Computed values

compound & space group & functional & calculated E$_{g}$ [eV] & measured \\
\hline
InSbCl$_{6}$ & P3, no. 143 & HSE & 3.7 & - \\
CaAg$_{2}$V$_{4}$O$_{12}$ & P4/nbm, no. 125 & HSE & 3.1 & - \\
Sr$_{3}$Mg$_{11}$ & Immm, no. 71 & r²SCAN & 0.0 & - \\
Li$_{2}$Ni$_{3}$TeO$_{8}$ & C2/m, no. 12 & HSE & 1.8 & - \\
Na$_{2}$In(CO$_{3}$)(PO$_{4}$) & P2$_{1}$/m, no. 11 & HSE & 4.9 & - \\
C$_{8}$H$_{8}$CuN$_{2}$O$_{6}$ & P2$_{1}$/c, no. 14 & r²SCAN+rVV10 & 1.9 & - \\
IrAuSb$_{4}$ & P2$_{1}$/c, no. 14 & HSE & 0.0 & - \\
RbNa6SbO6 & R-3m & HSE & 3.5 & - \\
K$_{8}$OBr$_{3}$Cl$_{3}$ & R$\bar{3}$m, no. 166 & HSE & 3.1 & - \\
Rb$_{2}$KInCl$_{6}$ & P2$_{1}$/c, no. 14 & r²SCAN+rVV10 & 4.5 & - \\
indium sesquioxide (In$_{2}$O$_{3}$) & R3m, no. 160 & HSE & 2.0 & In2O3 (bixbyite, Ia-3): band gap = 2.75 eV (indirect) \\
β-iron disilicide & - & HSE & 1.6 & band gap = 0.85 eV (β, direct, approximate) \\